Simulation summary

According to PET-MAD-S 1.6 (machine-learned potential), a S atom occupying a Te lattice site in WTiSe₂Te₂ (space group P6̄m2, #187) (1 out of 8) (remark: doubtful: it includes the strain energy of another functional's geometry) has a substitutional energy of -1.1 eV.

At the WC level, a (112̄0) slab of In₄GaAs₅ (space group R3m, #160) (film 8.5 angstroms in thickness) (remark: doubtful: it includes the strain energy of another functional's geometry) shows a surface energy per unit area of 0.5 J/m².

According to PET-OMat-S (machine-learned potential), the (100) surface of LaRhGe3 (space group I4mm) (8.8 Å film) has a surface energy per unit area of 0.9 J/m².

At the DFT (PBEsol) level, FePdPb₄ (space group I422, #97) shows an electronic DOS in a window of about ±0.4 eV centered on the Fermi energy of 0.756 states/eV per atom, a spin polarisation near the Fermi level of -39.98 % and a maximum site-projected spin moment of 2.613 μ_B.

According to PBE0@PBE, a (100) slab of CdZnF₄ (space group Cmmm, #65) (film 13.9 angstroms in thickness) has a theoretical energy band gap of 5.4 eV.

At the SevenNet-l3i5 (machine-learned potential) level, a (112̄0) slab of Ga₃Al₂PAs₄ (space group R3m, #160) (film 4.0 angstroms in thickness) shows a surface energy per unit area of 0.5 J/m².

According to DFT (r2SCAN), a (100) slab of YAlSi (space group Cmcm, #63) (film 6.0 angstroms in thickness) (remark: doubtful: it includes the strain energy of another functional's geometry) has a surface energy per unit area of 1.4 J/m².

At the HSE06@PBE level, a (110) slab of HfSnO₄ (space group I4₁md, #109) (film 7.2 angstroms in thickness) shows an E_vac − E_CBM of 5.0 eV.

At the DFT (PBE) level, a (112̄0) slab of alpha-NaFeO2-type potassium bismuth sulfide (film 4.2 angstroms in thickness) shows an E_vac − E_CBM of 2.2 eV.

According to SevenNet-l3i5 (machine-learned potential), Co3PdSi4 (space group R3) has a bulk modulus of 216 GPa.

At the MACE-MPA-0 (machine-learned potential) level, a (111) slab of copper (Cu) (film 10.3 angstroms in thickness) shows a surface energy per unit area of 1.2 J/m². Experiment gives Cu (fcc, Fm-3m) a mean surface energy of 1.75 J/m².

According to DFT (PBE), MgCd₄STe₄ (space group Cm, #8) has a directional harmonic mean hole mass ⟨1/mh*⟩⁻¹ of 0.219 m0.